Simulation summary

crystal	case	method	remark	thermodynamic threshold (T = 0 K) [eV]
W(CO)$_3$⁻ formation through loss of neutral PH$_3$ in DEA to gaseous W(CO)$_3$(PH$_3$)	-	r2SCAN-D4//ωB97X-D3(BJ)	not checked against measurements	-0.30
gas-phase dissociative electron attachment e⁻ + GeH3(SMe) → GeH3⁻ + SMe	-	B2GP-PLYP-D3(BJ)//ωB97X-D3(BJ)	not checked against measurements	1.62
gas-phase dissociative ionization e⁻ + AlMe(O2CH) → Al(O2CH)⁺ + CH3 + 2 e⁻	-	r2SCAN-D4//ωB97X-D3(BJ)	not checked against measurements	10.04
Cl⁺ + Ni + 2e⁻ channel in the electron ionization of gas-phase NiCl	-	CCSD(T)//ωB97X-D3(BJ)	not checked against measurements	16.69
TaCl$_3$⁻ formation by electron attachment to gas-phase TaCl$_3$Br with loss of a neutral bromine atom	-	CCSD(T)//ωB97X-D3(BJ)	not checked against measurements; a ground state's spin is unsure	2.29
gas-phase dissociative ionization e⁻ + ZnMe(OSiH3) → ZnMe⁺ + SiH3O + 2 e⁻	-	PBE0-D3(BJ)//ωB97X-D3(BJ)	not checked against measurements	11.79
the gas-phase dissociative ionization e⁻ + HfCl4(NHMe2) → HfCl3(NHMe2)⁺ + Cl + 2 e⁻	-	B2GP-PLYP-D3(BJ)//ωB97X-D3(BJ)	not checked against measurements	10.66
gas-phase dissociative electron attachment e⁻ + MgCl(NMe2) → MgCl + NMe2⁻	-	B2GP-PLYP-D3(BJ)//ωB97X-D3(BJ)	not checked against measurements	2.36
gas-phase dissociative ionization e⁻ + MoCl3(OiPr) → MoCl3 + OiPr⁺ (rearranged) + 2 e⁻	-	PBE0-D3(BJ)//ωB97X-D3(BJ)	not checked against measurements	8.99
the gas-phase ion-pair formation e⁻ + Si(nBu)Cl3 → SiCl3⁻ + nBu⁺ (rearranged) + e⁻	-	ωB97M-V//ωB97X-D3(BJ)	not checked against measurements	7.90
dissociative ionization of gaseous WCl$_5$(NH$_2$) to WCl$_5$⁺ + NH$_2$ + 2e⁻ by electron impact	-	ωB97M-V//ωB97X-D3(BJ)	not checked against measurements	10.92
gas-phase dissociative electron attachment e⁻ + InMe(OH)2 → In(OH)2⁻ + CH3	-	B2GP-PLYP-D3(BJ)//ωB97X-D3(BJ)	not checked against measurements	0.18
gas-phase dissociative electron attachment e⁻ + AlMePh → AlPh + CH3⁻	-	r2SCAN-D4//ωB97X-D3(BJ)	not checked against measurements	2.15
gas-phase dissociative electron attachment e⁻ + InMe(NEtMe) → InMe⁻ + NEtMe	-	PBE0-D3(BJ)//ωB97X-D3(BJ)	not checked against measurements	0.80
gas-phase dissociative ionization e⁻ + AuMe(PMe3) → AuMe⁺ + PMe3 + 2 e⁻	-	PBE0-D3(BJ)//ωB97X-D3(BJ)	not checked against measurements	11.39
the gas-phase ion-pair formation e⁻ + Si(O)H(OH) → SiH(OH)⁺ + O⁻ + e⁻	-	CCSD(T)//ωB97X-D3(BJ)	not checked against measurements	13.64
gas-phase dissociative electron attachment e⁻ + PH2(iPr) → PH(iPr)⁻ + H	-	CCSD(T)//ωB97X-D3(BJ)	not checked against measurements	2.37
the gas-phase dissociative electron attachment e⁻ + SnCl2(OH) → SnCl(OH)⁻ + Cl	-	CCSD(T)//ωB97X-D3(BJ)	not checked against measurements	0.65
formation of the PH$_3$⁺/Fe(CO)$_4$⁻ ion pair in electron collisions with free Fe(CO)$_4$(PH$_3$) molecules	-	r2SCAN-D4//ωB97X-D3(BJ)	not checked against measurements; the double hybrid and the other functionals disagree	8.63
the gas-phase dissociative ionization e⁻ + CH2ClBr → CH2Cl + Br⁺ + 2 e⁻	-	r2SCAN-D4//ωB97X-D3(BJ)	-	14.39
formation of the ScCl$_2$⁺/Br⁻ ion pair in electron collisions with free ScCl$_2$Br molecules	-	B2GP-PLYP-D3(BJ)//ωB97X-D3(BJ)	not checked against measurements	8.45
the gas-phase dissociative electron attachment e⁻ + SiH2=NH → SiHNH + H⁻	parent molecule: silanimine	PBE0-D3(BJ)//ωB97X-D3(BJ)	not checked against measurements	2.65
dissociative (e,2e) reaction of gas-phase SiCl(NH$_3$) leading to neutral Si(NH$_3$) and the Cl⁺ ion	-	PBE0-D3(BJ)//ωB97X-D3(BJ)	not checked against measurements	17.27
dissociative ionization of gas-phase ClOF by electron impact to give ClO⁺ + F + 2e⁻	-	CCSD(T)//ωB97X-D3(BJ)	not checked against measurements	12.34
gas-phase dissociative electron attachment e⁻ + WO(OMe)2 → WO(OMe) + OCH3⁻	-	PBE0-D3(BJ)//ωB97X-D3(BJ)	not checked against measurements	3.24
reaction SnF$_3$(OH)(g) + e⁻ → SnF$_3$⁺(g) + OH⁻(g) + e⁻	-	r2SCAN-D4//ωB97X-D3(BJ)	not checked against measurements	12.05
dissociative (e,2e) reaction of gas-phase B$_2$(OH)$_4$ leading to neutral HOB(OH)B(O)OH and the H⁺ ion	parent molecule: tetrahydroxydiboron	CCSD(T)//ωB97X-D3(BJ)	not checked against measurements	18.22
gas-phase dissociative electron attachment e⁻ + EtC≡CEt → CH3CH2CCCH2⁻ + CH3	parent molecule: 3-hexyne	PBE0-D3(BJ)//ωB97X-D3(BJ)	not checked against measurements	2.49
dissociative (e,2e) reaction of gas-phase CClBrI$_2$ leading to neutral CClBrI and the I⁺ ion	-	ωB97M-V//ωB97X-D3(BJ)	-	11.89
gas-phase dissociative ionization e⁻ + HCOOMe → CH3OCO⁺ + H + 2 e⁻	parent molecule: methyl formate	r2SCAN-D4//ωB97X-D3(BJ)	-	11.52
gas-phase dissociative electron attachment e⁻ + LaCl2(NHMe) → LaCl2⁻ + NHMe	-	r2SCAN-D4//ωB97X-D3(BJ)	not checked against measurements	2.50
the gas-phase dissociative ionization e⁻ + Mo(O)MeCl → Mo(O)Me + Cl⁺ + 2 e⁻	-	B2GP-PLYP-D3(BJ)//ωB97X-D3(BJ)	not checked against measurements	17.59